Relaxed structures from a DFT study of interstitial H near the interface of SiO2 on relaxed Si0.25Ge0.75(001)

They can include metastable forms and reference structures, such as a clean host or a free molecule. Learned potentials proposed many of the starting structures, and made any amorphous part.

A periodic cell (Ge70H5O72Si66, charge +1), relaxed in r2SCAN:
213
Lattice="11.2212 0 0 0 11.2212 0 0.0683 0.5976 30.4881" pbc="T T T"
O 10.552 5.52 0.049
O 11.16 0.333 0.324
O 5.402 9.296 0.444
O 3.585 11.108 0.438
Ge 6.681 1.174 0.484
Ge 1.66 7.438 0.465
Si 4.778 4.806 0.697
Si 1 1.489 0.81
Si 6.661 6.404 0.836
Si 10.094 10.405 0.812
Si 9.664 4.46 0.908
Si 2.78 0.372 1.818
Si 5.883 8.428 1.751
Ge 5.683 2.937 1.912
Ge 2.912 5.84 1.862
Ge 0.104 8.67 1.946
Ge 8.359 0.215 2.022
Ge 11.086 3.027 2.124
Ge 8.353 5.741 2.334
Ge 4.183 1.613 3.321
Ge 1.477 4.421 3.335
Ge 4.306 7.275 3.287
Ge 7.071 9.858 3.333
Ge 1.592 10.036 3.312
Ge 9.885 7.296 3.42
Ge 9.724 1.603 3.526
Ge 7.01 4.195 3.586
Ge 5.599 0.11 4.695
Si 2.921 8.639 4.748
Ge 0.051 0.142 4.75
Si 2.844 3.015 4.754
Ge 0.047 5.8 4.777
Ge 5.58 5.757 4.795
Si 8.489 8.623 4.825
Si 8.448 2.953 4.987
Ge 1.449 1.607 6.132
Ge 1.487 7.235 6.128
Ge 7.074 7.181 6.144
Ge 7.009 1.503 6.196
Si 4.185 4.372 6.174
Si 9.871 4.395 6.199
Si 4.242 9.988 6.155
Si 9.868 9.988 6.173
Ge 2.856 0.168 7.545
Ge 5.642 8.606 7.54
Ge 0.038 2.994 7.566
Ge 5.599 2.973 7.557
Ge 2.831 5.781 7.565
Ge 8.471 5.775 7.578
Ge 0.04 8.605 7.563
Ge 8.475 11.354 7.581
Ge 4.215 1.587 9.012
Ge 9.853 1.584 8.992
Ge 7.061 4.344 8.985
Ge 1.447 4.369 9.004
Ge 4.234 7.205 8.975
Ge 9.844 7.205 9.005
Ge 1.464 9.984 9
Ge 7.062 9.962 8.998
Si 2.852 3.002 10.396
Si 8.479 2.976 10.38
Ge 11.224 5.746 10.403
Ge 5.62 5.761 10.375
Si 2.866 8.593 10.388
Si 8.444 8.596 10.391
Ge 0.034 11.384 10.414
Ge 5.647 11.384 10.403
Si 9.816 9.968 11.737
Ge 1.472 1.618 11.796
Ge 7.093 1.606 11.787
Si 9.828 4.333 11.776
Si 4.222 4.373 11.764
Ge 1.461 7.163 11.755
Ge 7.04 7.188 11.766
Si 4.247 9.968 11.754
Ge 8.43 5.728 13.14
Ge 11.188 8.548 13.084
Ge 2.915 11.392 13.148
Ge 11.249 3.013 13.214
Ge 5.664 3.06 13.157
Ge 2.834 5.72 13.2
Ge 5.596 8.577 13.185
Ge 8.493 11.371 13.181
Ge 1.398 9.963 14.413
Ge 9.842 7.091 14.547
Ge 4.348 1.612 14.574
Ge 9.85 1.605 14.631
Ge 4.149 7.189 14.629
Ge 7.094 9.924 14.574
Ge 1.457 4.346 14.724
Ge 7.006 4.466 14.678
Si 8.515 8.528 15.925
Si 2.673 8.599 15.908
Ge 0.09 11.349 15.948
Si 2.892 2.875 16.042
Si 8.437 3.025 15.98
Ge 5.765 11.37 15.991
Ge 11.249 5.82 16.129
Ge 5.572 5.922 16.138
Ge 3.78 10.371 17.023
Si 2.048 0.86 17.119
Si 10.318 9.511 17.101
Si 0.846 7.838 17.247
Si 7.226 1.554 17.331
Si 4.277 4.299 17.381
Si 7.067 7.389 17.425
Ge 9.913 4.21 17.483
H 10.934 3.165 17.959
O 8.434 0.899 18.267
O 7.748 6.276 18.388
Si 5.561 2.667 18.54
O 3.314 5.083 18.504
O 6.497 8.55 18.455
H 3.982 10.013 18.492
O 9.898 9.932 18.642
O 1.87 0.801 18.779
O 1.04 7.712 18.896
O 4.377 1.608 18.972
Si 8.895 5.508 19.225
Si 9.016 11.081 19.364
Si 2.938 1.586 19.713
O 0.906 5.226 19.651
O 2.285 3.042 19.843
Si 2.394 4.624 19.759
O 9.958 6.619 19.768
O 6.238 3.173 19.925
Si 6.662 9.163 19.949
Si 0.34 6.713 19.96
O 7.712 10.384 20.034
O 9.979 0.615 20.451
O 8.171 4.834 20.521
O 5.218 9.692 20.496
Si 6.724 4.271 20.984
O 5.598 5.434 21.034
O 7.159 8.01 20.997
O 3.195 0.994 21.179
O 2.996 5.112 21.167
O 3.968 7.508 21.261
O 0.687 7.168 21.469
Si 4.235 5.975 21.695
Si 4.423 8.987 21.729
Si 10.564 11.455 21.921
O 10.06 9.937 22.14
O 3.132 9.824 22.201
O 0.951 11.447 22.178
O 6.857 3.514 22.395
Si 2.56 11.338 22.364
Si 6.943 7.988 22.604
O 5.537 8.766 22.918
O 9.902 1.219 23.015
Si 0.518 6.903 23.047
O 6.916 6.471 23.157
O 4.242 5.83 23.31
O 11.038 5.478 23.354
O 8.147 8.681 23.385
Si 9.673 9.137 23.474
O 10.753 7.984 23.711
O 3.094 0.645 23.804
O 1.939 6.996 23.799
Si 6.574 3.054 23.908
O 5.184 2.252 24.062
Si 9.321 1.944 24.33
O 7.71 1.992 24.345
O 9.839 3.452 24.322
Si 3.22 6.299 24.473
Si 10.15 4.984 24.608
Si 7.197 5.92 24.655
O 6.595 4.418 24.812
O 8.8 5.846 24.844
O 9.703 10.076 24.756
Si 4.082 1.379 24.855
O 2.801 5.003 25.333
O 3.94 7.373 25.444
O 9.809 1.226 25.704
O 3.188 2.421 25.705
O 6.546 6.98 25.718
O 4.764 11.578 25.933
O 11.01 5.102 25.972
Si 10.236 10.916 25.98
O 0.628 10.801 26.119
Si 3.224 3.87 26.387
Si 5.204 7.597 26.422
O 5.242 9.162 26.855
O 4.663 4.207 27.055
Si 4.521 10.584 27.199
O 9.582 10.278 27.329
O 2.915 10.421 27.381
Si 1.433 11.009 27.51
O 2.201 3.843 27.618
Si 10.778 5.062 27.552
O 5.025 6.739 27.796
O 1.333 1.351 27.878
O 9.238 5.512 27.895
O 10.981 3.571 28.18
Si 5.195 5.185 28.211
O 0.549 6.168 28.215
Si 1.213 2.862 28.41
O 6.76 4.793 28.42
O 0.636 10.15 28.647
O 5.054 11.166 28.639
Si 10.279 9.764 28.688
Si 8.128 5.317 29.022
O 10.203 8.152 28.961
Si 0.159 7.092 29.493
H 8.443 7.538 29.536
O 4.459 4.985 29.635
H 7.431 2.302 29.716
O 7.711 6.889 29.661
O 9.483 10.44 29.914
O 1.609 2.869 29.969
O 8.664 4.448 30.267
Si 5.108 11.34 30.273
H 2.725 9.037 30.375

A periodic cell (Ge70H5O72Si66, charge -1), relaxed in r2SCAN:
213
Lattice="11.2212 0 0 0 11.2212 0 0.0683 0.5976 30.4881" pbc="T T T"
O 10.414 5.839 0.191
O 11.074 0.351 0.337
O 3.45 0.028 0.404
Ge 1.639 7.352 0.427
Ge 6.602 1.186 0.523
Si 6.501 6.606 0.608
Si 4.776 4.943 0.739
O 5.144 9.4 0.704
Si 9.522 4.636 0.848
Si 10.062 10.355 0.798
Si 0.888 1.525 0.856
Si 2.682 0.41 1.843
Ge 5.6 2.992 1.901
Ge 2.834 5.799 1.897
Si 5.706 8.361 1.864
Ge 0.069 8.622 1.921
Ge 8.275 0.143 2.002
Ge 10.934 3.122 2.067
Ge 8.095 5.844 2.209
Ge 4.121 1.644 3.32
Ge 1.362 4.423 3.344
Ge 1.512 10.025 3.312
Ge 4.123 7.303 3.361
Ge 9.754 7.262 3.353
Ge 6.965 9.823 3.358
Ge 9.619 1.62 3.468
Ge 6.941 4.245 3.557
Ge 5.517 0.114 4.694
Ge 11.176 0.162 4.711
Si 2.757 3.026 4.754
Ge 5.472 5.772 4.773
Ge 11.142 5.804 4.763
Si 2.774 8.645 4.814
Si 8.425 8.619 4.816
Si 8.35 2.96 4.957
Ge 1.371 1.601 6.12
Ge 6.991 7.176 6.128
Ge 6.924 1.516 6.188
Si 4.107 4.386 6.174
Si 9.778 4.385 6.192
Ge 1.345 7.237 6.152
Si 4.153 9.995 6.164
Si 9.79 9.998 6.16
Ge 5.573 8.61 7.532
Ge 2.782 0.177 7.554
Ge 5.521 2.984 7.556
Ge 11.187 2.996 7.558
Ge 2.742 5.793 7.559
Ge 8.385 5.774 7.573
Ge 11.157 8.619 7.583
Ge 8.396 11.364 7.569
Ge 4.145 1.597 9.018
Ge 9.784 1.585 8.987
Ge 6.989 4.346 8.99
Ge 1.379 4.369 9.004
Ge 4.163 7.209 8.97
Ge 9.752 7.207 9.015
Ge 1.394 9.984 9.005
Ge 6.996 9.965 8.996
Si 2.792 3.014 10.407
Si 8.419 2.981 10.383
Ge 5.553 5.768 10.379
Ge 11.161 5.755 10.404
Si 2.808 8.6 10.394
Si 8.371 8.602 10.405
Ge 5.587 11.392 10.405
Ge 11.192 11.389 10.417
Si 9.761 9.971 11.746
Ge 1.419 1.621 11.8
Ge 7.04 1.61 11.795
Si 9.776 4.336 11.78
Si 4.168 4.38 11.778
Ge 1.408 7.167 11.763
Ge 6.975 7.192 11.777
Si 4.195 9.973 11.761
Ge 8.382 5.734 13.142
Ge 11.145 8.56 13.096
Ge 11.206 3.019 13.221
Ge 5.62 3.068 13.172
Ge 2.793 5.731 13.217
Ge 5.546 8.585 13.198
Ge 2.871 11.402 13.155
Ge 8.447 11.378 13.194
Ge 1.365 9.971 14.427
Ge 4.311 1.615 14.592
Ge 9.82 1.607 14.644
Ge 9.801 7.092 14.55
Ge 7.052 9.927 14.588
Ge 1.422 4.346 14.732
Ge 6.974 4.473 14.694
Ge 4.12 7.194 14.653
Si 8.485 8.533 15.933
Si 2.647 8.609 15.922
Si 8.414 3.034 15.992
Ge 0.07 11.361 15.975
Ge 5.74 11.379 16.017
Si 2.862 2.884 16.065
Ge 11.22 5.826 16.129
Ge 5.561 5.941 16.17
Si 10.3 9.503 17.096
Ge 3.754 10.376 17.054
Si 2.029 0.873 17.159
Si 0.825 7.834 17.25
Si 7.23 1.553 17.35
Si 4.276 4.297 17.39
Ge 9.902 4.215 17.49
Si 7.073 7.404 17.472
H 10.93 3.173 17.96
O 8.462 0.906 18.27
O 7.773 6.295 18.428
Si 5.568 2.671 18.549
O 3.349 5.076 18.548
O 6.532 8.562 18.526
H 3.96 10.006 18.523
O 9.873 9.897 18.645
O 1.87 0.834 18.825
O 1.035 7.706 18.898
O 4.387 1.607 18.984
Si 8.916 5.503 19.252
Si 9.048 11.086 19.364
O 0.949 5.225 19.694
Si 2.964 1.591 19.752
Si 2.44 4.634 19.814
O 9.988 6.594 19.821
O 2.335 3.053 19.928
O 6.211 3.211 19.936
Si 0.372 6.711 19.989
Si 6.715 9.191 20.011
O 7.74 10.436 20.071
O 10.066 0.593 20.416
O 8.194 4.81 20.536
O 5.273 9.71 20.568
Si 6.739 4.276 21.011
O 5.653 5.473 21.08
O 7.258 8.068 21.067
O 3.251 0.98 21.205
O 3.049 5.15 21.209
O 4.029 7.536 21.341
O 0.758 7.191 21.478
Si 4.291 5.998 21.758
Si 4.498 9.007 21.815
Si 10.631 11.436 21.898
O 10.135 9.914 22.116
O 1.013 11.446 22.201
O 3.213 9.848 22.296
O 6.853 3.493 22.404
Si 2.623 11.36 22.423
Si 7.051 8.031 22.679
O 9.924 1.205 22.949
O 5.628 8.783 22.985
Si 0.627 6.928 23.065
O 7.063 6.501 23.188
O 11.204 5.483 23.378
O 4.309 5.827 23.366
O 8.233 8.768 23.471
Si 9.783 9.17 23.5
O 10.818 7.974 23.712
O 3.142 0.706 23.848
O 2.054 7.088 23.798
Si 6.639 3.059 23.941
O 5.248 2.276 24.146
O 9.824 3.489 24.113
O 7.763 1.962 24.321
Si 9.373 1.967 24.256
Si 3.308 6.374 24.526
Si 10.269 4.947 24.586
Si 7.352 5.934 24.69
O 9.968 10.148 24.734
O 6.748 4.429 24.818
Si 4.105 1.444 24.933
O 8.964 5.877 24.852
O 2.809 5.13 25.413
O 4.084 7.448 25.441
O 9.933 1.314 25.628
O 3.202 2.549 25.678
O 6.671 6.99 25.72
O 11.159 4.845 25.928
Si 10.41 11.033 25.974
O 4.734 11.644 26.04
O 0.797 11.003 26.171
Si 3.263 3.968 26.433
Si 5.35 7.627 26.449
O 5.436 9.208 26.828
O 4.703 4.304 27.055
Si 4.592 10.54 27.248
O 3.012 10.163 27.333
O 9.735 10.387 27.296
O 9.132 4.557 27.503
Si 10.742 4.563 27.466
Si 1.651 10.987 27.554
O 2.304 3.889 27.714
O 5.097 6.782 27.798
O 1.96 1.277 27.999
O 11.167 3.081 27.982
Si 5.215 5.237 28.284
O 0.2 5.74 28.367
H 8.953 7.333 28.444
Si 1.457 2.739 28.453
O 6.705 4.681 28.496
O 8.159 6.783 28.473
O 10.482 8.143 28.615
Si 10.42 9.771 28.628
Si 8.205 5.188 28.674
O 0.746 10.261 28.68
O 5.014 11.104 28.724
Si 0.129 6.976 29.43
O 4.398 5.092 29.669
H 7.37 2.315 29.763
O 9.571 10.301 29.881
O 1.602 2.876 30.038
O 8.792 4.573 30.066
H 2.74 8.932 30.358
Si 4.996 11.364 30.363

A periodic cell (Ge70H5O72Si66, net moment 1 μB), relaxed in r2SCAN:
213
Lattice="11.2212 0 0 0 11.2212 0 0.0683 0.5976 30.4881" pbc="T T T"
O 10.53 5.631 0.072
O 11.09 0.339 0.332
Ge 1.636 7.413 0.448
O 3.495 11.188 0.419
Ge 6.62 1.185 0.503
O 5.253 9.358 0.597
Si 4.718 4.841 0.739
Si 0.921 1.501 0.835
Si 9.604 4.529 0.837
Si 10.058 10.369 0.802
Si 6.432 6.496 0.928
Si 2.708 0.389 1.833
Ge 5.622 2.954 1.921
Ge 2.826 5.821 1.887
Si 5.707 8.445 1.89
Ge 0.066 8.646 1.94
Ge 8.291 0.172 2.006
Ge 10.987 3.068 2.098
Ge 8.248 5.781 2.238
Ge 4.126 1.627 3.33
Ge 1.385 4.421 3.347
Ge 1.524 10.035 3.321
Ge 4.141 7.297 3.359
Ge 9.796 7.283 3.389
Ge 6.99 9.865 3.376
Ge 9.641 1.609 3.495
Ge 6.965 4.236 3.559
Ge 5.529 0.126 4.718
Ge 11.197 0.16 4.734
Si 2.777 3.026 4.759
Ge 5.507 5.777 4.779
Ge 11.176 5.805 4.777
Si 2.794 8.65 4.813
Si 8.432 8.624 4.827
Si 8.373 2.961 4.97
Ge 1.387 1.607 6.131
Ge 7.009 7.183 6.143
Ge 6.942 1.523 6.202
Si 4.13 4.386 6.172
Si 9.8 4.39 6.2
Ge 1.376 7.237 6.161
Si 4.17 9.995 6.173
Si 9.807 9.997 6.171
Ge 5.587 8.613 7.544
Ge 2.796 0.179 7.559
Ge 5.538 2.988 7.565
Ge 11.203 2.999 7.567
Ge 2.768 5.79 7.565
Ge 8.406 5.777 7.58
Ge 11.178 8.617 7.589
Ge 8.415 11.366 7.578
Ge 4.161 1.597 9.021
Ge 9.801 1.587 8.994
Ge 7.006 4.349 8.995
Ge 1.397 4.372 9.007
Ge 4.18 7.209 8.977
Ge 9.774 7.207 9.02
Ge 1.409 9.987 9.01
Ge 7.011 9.968 9.002
Si 2.806 3.013 10.408
Si 8.433 2.982 10.385
Ge 5.57 5.769 10.383
Ge 11.178 5.755 10.408
Si 2.82 8.6 10.396
Si 8.388 8.604 10.405
Ge 5.601 11.394 10.409
Ge 11.207 11.391 10.422
Si 9.773 9.973 11.747
Ge 1.431 1.623 11.802
Ge 7.053 1.611 11.796
Si 9.789 4.336 11.781
Si 4.181 4.38 11.776
Ge 1.421 7.167 11.764
Ge 6.991 7.193 11.777
Si 4.207 9.973 11.761
Ge 8.393 5.733 13.143
Ge 11.155 8.558 13.093
Ge 11.217 3.019 13.222
Ge 5.631 3.068 13.17
Ge 2.803 5.729 13.214
Ge 5.558 8.585 13.195
Ge 2.881 11.402 13.154
Ge 8.458 11.379 13.193
Ge 1.373 9.971 14.422
Ge 9.812 7.091 14.548
Ge 4.321 1.614 14.588
Ge 9.827 1.608 14.643
Ge 4.128 7.193 14.646
Ge 7.062 9.927 14.583
Ge 1.433 4.346 14.732
Ge 6.983 4.47 14.692
Si 8.492 8.531 15.926
Si 2.654 8.608 15.914
Si 8.421 3.032 15.993
Ge 0.074 11.358 15.965
Ge 5.745 11.375 16.007
Si 2.872 2.881 16.06
Ge 11.228 5.824 16.127
Ge 5.563 5.934 16.161
Ge 3.76 10.375 17.043
Si 2.033 0.869 17.145
Si 10.304 9.504 17.093
Si 0.831 7.836 17.241
Si 7.226 1.549 17.343
Si 4.277 4.297 17.392
Ge 9.908 4.215 17.491
Si 7.072 7.397 17.452
H 10.935 3.171 17.958
O 8.447 0.895 18.269
O 7.77 6.29 18.412
Si 5.567 2.667 18.549
O 3.333 5.075 18.534
O 6.517 8.557 18.494
H 3.966 10.008 18.511
O 9.88 9.902 18.64
O 1.868 0.82 18.808
O 1.04 7.711 18.887
O 4.38 1.611 18.98
Si 8.914 5.511 19.245
Si 9.035 11.076 19.363
Si 2.951 1.589 19.738
O 0.932 5.232 19.682
Si 2.419 4.629 19.796
O 9.981 6.611 19.806
O 2.308 3.047 19.897
O 6.24 3.18 19.932
Si 0.365 6.721 19.977
Si 6.694 9.172 19.985
O 7.731 10.406 20.06
O 10.036 0.592 20.424
O 8.192 4.821 20.531
O 5.251 9.696 20.536
Si 6.744 4.263 21.001
O 7.214 8.031 21.033
O 5.633 5.439 21.056
O 3.231 0.981 21.194
O 3.029 5.131 21.195
O 4.018 7.514 21.316
O 0.75 7.209 21.465
Si 4.277 5.976 21.734
Si 4.475 8.992 21.782
Si 10.611 11.433 21.901
O 10.11 9.913 22.121
O 0.994 11.435 22.19
O 3.184 9.828 22.255
O 6.873 3.493 22.402
Si 2.604 11.342 22.397
Si 7.009 8.002 22.645
O 9.922 1.2 22.968
Si 0.603 6.926 23.046
O 5.602 8.779 22.958
O 6.985 6.48 23.179
O 11.14 5.489 23.316
O 4.293 5.805 23.343
O 8.214 8.7 23.425
Si 9.748 9.145 23.486
O 10.823 7.988 23.719
O 3.134 0.67 23.827
O 2.025 7.035 23.798
Si 6.631 3.047 23.929
O 5.244 2.249 24.108
O 9.859 3.468 24.178
O 7.764 1.971 24.338
Si 9.375 1.953 24.279
Si 3.29 6.33 24.506
Si 10.243 4.966 24.555
Si 7.302 5.919 24.673
O 9.833 10.115 24.74
O 6.702 4.413 24.82
O 8.914 5.859 24.81
Si 4.113 1.404 24.895
O 2.831 5.069 25.392
O 4.054 7.406 25.434
O 9.919 1.278 25.651
O 3.215 2.486 25.683
O 6.651 6.97 25.737
O 11.147 4.97 25.893
Si 10.343 10.974 25.967
O 4.759 11.602 25.993
O 0.732 10.87 26.133
Si 3.275 3.912 26.416
Si 5.31 7.599 26.442
O 5.373 9.174 26.847
O 4.717 4.239 27.054
Si 4.573 10.544 27.226
O 9.673 10.356 27.31
O 2.981 10.249 27.353
Si 10.824 4.839 27.464
Si 1.562 10.976 27.523
O 9.244 5.107 27.64
O 2.303 3.852 27.685
O 5.077 6.744 27.797
O 1.68 1.303 27.923
O 11.09 3.339 28.042
Si 5.237 5.195 28.248
O 0.495 5.963 28.235
Si 1.351 2.794 28.423
O 6.76 4.709 28.439
Si 10.363 9.765 28.645
O 10.372 8.138 28.734
O 0.704 10.206 28.666
O 5.031 11.126 28.689
Si 8.189 5.294 28.841
H 8.734 7.461 28.977
O 7.962 6.883 29.094
Si 0.19 7.032 29.419
H 7.379 2.327 29.747
O 4.449 5.032 29.654
O 9.529 10.34 29.894
O 1.588 2.864 30.008
O 8.734 4.475 30.143
Si 5.034 11.356 30.323
H 2.737 9.011 30.419

A periodic cell (Ge70H5O72Si66, charge -1), relaxed in r2SCAN:
213
Lattice="11.2212 0 0 0 11.2212 0 0.0683 0.5976 30.4881" pbc="T T T"
O 10.788 5.268 0.085
O 11.175 0.206 0.266
O 5.388 9.24 0.446
Ge 6.701 1.104 0.494
Ge 1.748 7.312 0.456
O 3.59 11.06 0.474
Si 10.075 10.254 0.624
Si 4.815 4.751 0.723
Si 6.693 6.322 0.716
Si 0.961 1.389 0.783
Si 9.677 4.384 0.855
Si 5.89 8.31 1.703
Si 2.755 0.318 1.828
Ge 0.12 8.573 1.841
Ge 5.7 2.866 1.915
Ge 2.94 5.738 1.885
Ge 8.4 0.077 1.956
Ge 11.033 2.91 2.111
Ge 8.368 5.699 2.268
Ge 4.185 1.554 3.317
Ge 1.459 4.318 3.3
Ge 4.317 7.2 3.285
Ge 7.075 9.764 3.287
Ge 1.561 9.942 3.273
Ge 9.902 7.233 3.365
Ge 9.705 1.479 3.509
Ge 7.058 4.147 3.548
Si 2.841 2.952 4.744
Ge 0.045 5.726 4.735
Si 2.917 8.566 4.718
Ge 5.608 11.25 4.66
Ge 0.054 11.278 4.734
Ge 5.61 5.691 4.771
Si 8.506 8.553 4.788
Si 8.453 2.873 4.961
Ge 1.451 1.534 6.114
Ge 7.093 7.118 6.123
Ge 1.485 7.162 6.098
Si 4.243 9.919 6.127
Ge 7.005 1.437 6.17
Si 4.199 4.315 6.15
Si 9.878 4.324 6.172
Si 9.87 9.918 6.158
Ge 0.049 2.935 7.548
Ge 5.603 2.912 7.537
Ge 2.842 5.727 7.542
Ge 0.045 8.536 7.543
Ge 5.654 8.547 7.515
Ge 2.867 11.328 7.528
Ge 8.484 5.713 7.558
Ge 8.479 11.297 7.56
Ge 4.217 1.536 8.999
Ge 9.855 1.533 8.974
Ge 1.457 4.318 8.987
Ge 7.066 4.29 8.967
Ge 9.849 7.148 8.994
Ge 4.24 7.156 8.957
Ge 1.468 9.926 8.98
Ge 7.067 9.911 8.983
Si 8.486 2.931 10.368
Si 2.862 2.96 10.389
Ge 5.628 5.716 10.361
Ge 11.236 5.699 10.394
Si 2.875 8.548 10.377
Si 8.452 8.551 10.38
Ge 0.04 11.335 10.397
Ge 5.655 11.341 10.392
Ge 1.469 7.123 11.749
Si 4.252 9.932 11.745
Si 9.822 9.928 11.732
Ge 1.475 1.578 11.783
Ge 7.099 1.568 11.781
Si 4.23 4.338 11.76
Si 9.834 4.292 11.766
Ge 7.044 7.15 11.756
Ge 8.439 5.695 13.132
Ge 11.199 8.515 13.084
Ge 2.922 11.361 13.14
Ge 0.035 2.978 13.208
Ge 5.678 3.032 13.157
Ge 2.847 5.691 13.201
Ge 5.603 8.547 13.177
Ge 8.502 11.34 13.18
Ge 1.407 9.938 14.413
Ge 9.848 7.057 14.546
Ge 4.351 1.59 14.57
Ge 9.856 1.583 14.636
Ge 4.159 7.171 14.633
Ge 7.094 9.899 14.573
Ge 1.46 4.32 14.718
Ge 7.014 4.451 14.685
Si 8.517 8.499 15.918
Si 2.683 8.584 15.916
Si 2.9 2.863 16.041
Si 8.451 3.019 15.989
Ge 0.103 11.33 15.951
Ge 5.769 11.356 15.993
Ge 0.041 5.799 16.138
Ge 5.584 5.92 16.154
Ge 3.786 10.36 17.037
Si 2.059 0.856 17.127
Si 10.323 9.481 17.08
Si 7.226 1.55 17.326
Si 0.856 7.822 17.255
Si 4.269 4.305 17.386
Ge 9.931 4.199 17.508
Si 7.091 7.38 17.459
H 10.957 3.156 17.98
O 8.456 0.882 18.223
O 7.775 6.249 18.399
Si 5.57 2.689 18.543
O 3.304 5.092 18.509
O 6.554 8.532 18.514
H 3.996 10.005 18.507
O 9.873 9.88 18.616
O 1.88 0.83 18.785
O 1.045 7.735 18.906
O 4.382 1.642 18.993
Si 8.927 5.507 19.258
Si 9.045 11.074 19.328
Si 2.938 1.621 19.727
Si 2.418 4.66 19.802
O 0.94 5.294 19.762
O 9.975 6.638 19.786
O 2.276 3.075 19.858
O 6.256 3.239 19.901
Si 0.349 6.782 20.022
Si 6.714 9.18 19.998
O 7.734 10.429 20.033
O 10.069 0.608 20.344
O 5.258 9.698 20.518
O 8.204 4.841 20.554
Si 6.743 4.296 21.008
O 5.645 5.481 21.08
O 7.245 8.081 21.081
O 3.195 1.02 21.184
O 3.07 5.123 21.191
O 4.021 7.533 21.334
O 0.651 7.34 21.505
Si 4.282 5.999 21.767
Si 4.473 9.02 21.776
Si 10.583 11.549 21.869
O 3.166 9.852 22.204
O 9.926 10.121 22.21
O 0.964 11.431 22.162
O 6.822 3.505 22.393
Si 2.574 11.358 22.378
Si 7.008 8.059 22.694
O 9.969 1.484 22.796
O 5.595 8.85 22.961
Si 0.53 7.158 23.114
O 6.917 6.534 23.211
O 4.24 5.839 23.376
O 10.991 5.783 23.443
O 8.213 8.708 23.511
Si 9.67 9.37 23.615
O 3.13 0.676 23.792
O 1.992 7.115 23.782
O 10.891 8.335 23.794
Si 6.618 3.066 23.932
O 9.681 3.737 24
O 5.247 2.243 24.121
Si 9.406 2.17 24.145
O 7.798 2.022 24.294
Si 3.196 6.341 24.522
Si 10.097 5.144 24.621
Si 7.187 5.978 24.719
O 6.654 4.442 24.813
O 9.601 10.388 24.831
Si 4.089 1.406 24.882
O 8.781 6.019 24.95
O 2.704 5.054 25.357
O 10.131 1.605 25.458
O 3.909 7.395 25.505
O 3.167 2.482 25.64
O 6.486 7 25.764
O 10.929 4.989 25.986
O 0.695 10.93 25.955
Si 10.318 11.293 25.968
O 4.724 11.603 25.974
Si 3.157 3.898 26.392
Si 5.165 7.61 26.502
O 5.211 9.178 26.894
O 4.598 4.252 27.034
Si 4.464 10.589 27.232
H 9.304 8.819 27.441
O 2.873 10.4 27.378
O 9.751 11.066 27.428
Si 1.347 10.93 27.451
O 2.15 3.767 27.619
Si 10.717 5.04 27.587
O 1.284 1.265 27.933
O 9.204 5.537 27.921
O 4.988 6.731 27.852
O 10.937 3.54 28.203
Si 5.21 5.162 28.217
O 0.525 6.148 28.182
O 6.769 4.731 28.311
Si 1.149 2.788 28.414
Si 10.073 9.623 28.427
O 0.531 9.909 28.392
O 5.01 11.167 28.664
Si 8.052 5.394 29.036
O 10.323 8.136 29.338
Si 0.192 7.01 29.54
H 7.429 2.268 29.733
O 4.506 4.918 29.654
O 7.507 6.787 29.71
O 9.397 10.367 29.776
O 1.571 2.815 29.974
O 8.651 4.441 30.225
Si 5.105 11.293 30.295
H 2.83 8.945 30.46
